| compound | space group | system | functional | remark | result |
|---|---|---|---|---|---|
| the reaction Ru(Me-amd)(CO)* → Ru(Me-amd)* + CO* on Al/Ru-terminated RuAl(110) | - | Me-amd: N,N'-dimethylacetamidinate | optB88-vdW//rev-vdW-DF2 | this method puts whole depositions too far uphill | ΔE$_r$ (each adsorbed species calculated separately) -0.19 eV |
| abstraction Ru(CH2CHCHCH2)(PhEt)(g) + O(g) → Ru(cyclo[C(CHCH$_3$)CHCHCHCHCH])(CH$_2$CHCHCH$_2$)(g) + OH(g) | - | PhEt: ethylbenzene | PBE0-D3(BJ)//ωB97X-D3(BJ) | the same calculation in ωB97M-V missed its lab check on transition metals' reaction enthalpies | H(products) − H(reactants) at 298 K -64.9 kJ mol⁻¹ |
| SiH$_3$N(CH$_3$)$_2$* → N(CH$_3$)$_2$* + SiH$_3$* on tetragonal MoSi$_2$(112) (Si-terminated) with 1.8 C$_6$H$_6$/nm² preadsorbed | - | surface cell area 1.65 nm² | rev-vdW-DF2 | this method missed its lab check on clean surfaces' barriers; the barrier may be too high, as the path starts above the reactants' lowest state; the surface itself rearranges; any barrier to entering the layer is left out | transition-state energy relative to the gas-phase reactant 0.25 eV |
| clean hexagonal La$_2$O$_3$(0001) | - | C atom (bonded to 3 H and N; one of 8 alike) of intact adsorbed Hf(NMe2)4, adsorbate coverage of 0.83 per nm² | PBEsol ΔSCF on r²SCAN+rVV10 geometries | not checked against measurements; a little less sure, as it converged slowly | C 1s core-level shift (CLS) vs. C bonded to 3 H and N in gas-phase TDMAH, averaged over 8 such atoms -0.89 eV |
| surface reaction AlCl3(a) → AlCl2(a) + Cl(a) on the Al termination of θ-CuAl2(001) in the presence of preadsorbed I (6.8 atoms per nm²) | - | slab cell with a surface area of 1.46 nm² | RPBE//rev-vdW-DF2 | the saddle has no imaginary mode on a rigid slab; the surface itself rearranges; the layer rearranges into a higher form than its reference, and a lower one may exist; any barrier to entering the layer is left out | transition-state energy relative to the gas-phase reactant 1.85 eV |
| beta-Ga$_2$O$_3$ | - | defect pair of a vacant gallium site and a substitutional indium impurity at the gallium site (VGa–InGa), charge -1, spin 1, on the Ga site with 4 O at a mean 1.84 Å and the Ga site with 6 O at a mean 2.00 Å, about Cs symmetry, nucleus: O with 4 Ga at 1.87 to 2.09 Å, 2.74 Å from the atom with the most spin, mean of 2 alike | DD-PBE0 on HSE06 geometries | - | ¹⁷O isotropic hyperfine coupling constant -2.33 MHz; ¹⁷O anisotropic HFCC A$_{aniso}$ (A∥ = A$_{iso}$ + 2A_aniso) -2.29 MHz; ¹⁷O quadrupolar coupling constant C$_Q$ -2.16 MHz; spin density integrated over the atom's Voronoi cell 0.023 electrons |
| RuTi | Pm-3m | Ag on Ti's site | r²SCAN | - | net Bader charge of silver -0.37 e; μ(Ag) 0 μ_B; defect relaxation volume 1.9 Å³; d$_{min}$(Ag-Ru) 2.75 angstrom; d$_{min}$(Ag-Ti) 2.99 angstrom |
| wurtzite GaN co-doped with Be (16.7% of cation sites) and Hf (16.7% of cation sites) | - | zero pressure, single Ga$_{32}$Be$_8$Hf$_8$N$_{48}$ SQS realization, lowest switching path found with all atoms free to move independently, 48 f.u. | GGA-PBEsol | not checked against measurements | polarization switching barrier 70.4 meV per formula unit |
| Mg-Si co-doped h-BN-like AlN (16.7% Mg, 16.7% Si of cation sites), constrained to be planar | - | film constrained in plane to the (0001) net of the wurtzite phase, equibiaxial strain -1%, alloy modeled by one Al$_{32}$Mg$_8$Si$_8$N$_{48}$ SQS | r²SCAN+rVV10 | - | cell volume normalised by the number of cation sites 18.72 Å³; axial ratio c/a 1.472; mean in-plane stress (tensile positive) -35.6 GPa |
| beryllium-doped 4H-SiC (P6_3mc) containing 3.0×10²¹ cm⁻³ of substitutional Be_C (6.25% of that sublattice) | - | charge-neutral periodic doping, quasicubic site bonded to 4 silicon atoms, cell fixed to the undoped r2SCAN lattice, dopant site symmetry 3m, no spin-orbit interaction | r²SCAN | not checked against measurements; another form is close in energy, and other methods may prefer it | spin magnetic moment at the Be site 0.06 μ_B; magnetization on the sites adjacent to Be 0.06 μ_B |
| low-density a-InGaZnO$_4$ (ρ = 5.53 g/cm³) | - | O atom (neighbours Zn at 1.94 Å (which has 4 O), Zn at 1.97 Å (2 O), Ga at 1.97 Å (4 O), In at 2.15 Å (5 O); 3.28 Å from the defect) at an O vacancy holding one H (charge 0; as H on metal; the missing O was bonded to 1 In and 2 Zn; nearest metals Zn at 1.5 Å, Zn at 2.2 Å, In at 2.3 Å, Ga at 3.0 Å and Zn at 3.4 Å) | LAK on r²SCAN geometries | a learned potential made the glass; it may ionize in a larger cell; this form is never the stable one in HSE06 | N$_s$↑ − N$_s$↓ in the atom's PAW sphere 0.004 electrons; l = 1 projected spin population in the atom's PAW augmentation sphere 0.037 electrons |
| the product complex of the gas-phase ligand exchange NbCl5 + In(CH3)3 → Nb(CH3)Cl4 + In(CH3)2Cl | - | singlet | ωB97X-D3(BJ) | - | interatomic distance R(Nb-Cl) for the bond cleaved during the reaction 2.55 angstrom; Nb-Cl Mayer bond order (bond broken by the reaction) 0.68; interatomic distance R(In-C) for the bond cleaved during the reaction 3.85 angstrom; In-C Mayer bond order (bond broken by the reaction) 0.00; Nb-C bond distance (bond that forms during the reaction) 2.15 angstrom; niobium-carbon bond order from Mayer analysis for the bond that the reaction forms 1.13 |
| Na adatom on bare InP(110) | - | - | r²SCAN+rVV10 | this method missed its lab check on barriers | hopping barrier in the direction with the second-lowest diffusion barrier 0.627 eV |
| Al3 Ni2 | P$\bar{3}$m1, No. 164 | vacancy-mediated migration of tantalum, Ni-site substitutional–vacancy pair, vacancy also on the Ni site | r²SCAN | not checked against measurements; an upper bound; activation energies built on it missed their lab check | E$_m$ in the (001) plane 2.41 eV; highest transition-state energy among the impurity hops, referenced to the ground-state impurity–vacancy complex 2.19 eV |
| amorphous In-Zn-O with In:Zn = 1:1 | - | Zn atom (neighbours O at 1.93, 1.96 and 2.11 Å; H at 1.70 Å; nearest metal Zn at 2.62 Å; 1.7 Å from the defect) at interstitial H (charge -1; as H on metal; nearest metals Zn at 1.7 Å, Zn at 1.7 Å, Zn at 2.1 Å, In at 3.4 Å and Zn at 3.5 Å) | HSE06 ΔSCF on r²SCAN geometries | not checked against measurements; a learned potential made the glass; usually not the lowest form at this charge; includes a lasting rearrangement of the glass; without the cell's charged background, about 0.2 eV higher per unit of positive charge | zinc 2p core-level binding energy minus its mean value in the film without defects 0.43 eV |
| amorphous In-Ga-O with In:Ga = 2:1 | - | In atom (bonded to 5 O; 3.82 Å from the defect) at interstitial H (charge +1; as a hydroxyl; nearest metals Ga at 2.4 Å, In at 2.6 Å, Ga at 2.9 Å, In at 2.9 Å and In at 3.1 Å) | LAK on r²SCAN geometries | such values missed their lab check, which had only other elements; a learned potential made the glass | ¹¹⁵In quadrupolar coupling constant C_Q 166 MHz |